First-principles data

crystal, space group, method, crystal density [g cm⁻³], energy relative to the most stable decomposition products [meV per atom], experiment
rhombohedral PbO (plumbous oxide), No. 146, optB86b-vdW, 9.28, 26, PbO (phase not stated): density = 9.5 g/cm³ (given as specific gravity)